[WC] InGa₂AlAs₄ in C2/m (remark: doubtful): DOS near EF (about ±0.4 eV) = 0.385 states/eV per atom
[r2SCAN+SOC] ScTa₅Nb₁₀C₈ in Cm, two widely spaced dopants: DOS near EF (about ±0.4 eV) = 0.430 states/eV per atom
[HSE12] HfZrTiTe₆ in P3m1, Zrᵢ× defect, supercell of 36 atoms: DOS near EF (about ±0.4 eV) = 0.284 states/eV per atom
[DFT (LDA)] V2Al3 in C2/m, neutral Al-on-V antisite, 30-atom cell: DOS near EF (about ±0.4 eV) = 0.521 states/eV per atom